DFT results

At the HSE06 ΔSCF on r2SCAN geometries level, an O atom (neighbours In at 2.08 Å (which has 5 O), In at 2.12 Å (4 O), In at 2.38 Å (4 O); H at 2.25 Å; 2.16 Å from the defect) at an O vacancy holding one H (charge -1; as H on metal; the missing O was bonded to 3 In and 1 Ga; nearest metals In at 1.6 Å, In at 1.8 Å, In at 2.2 Å, Zn at 3.5 Å and Ga at 3.6 Å) in amorphous form of InGaZnO4 (remark: not checked against measurements; a learned potential made the glass; metals trap two of the electrons, and in HSE06 such forms are almost never as stable as charge +1; without the cell's charged background, about 0.2 eV higher per unit of positive charge) shows an O 1s binding energy relative to the average for oxygen in the defect-free film of -1.27 eV.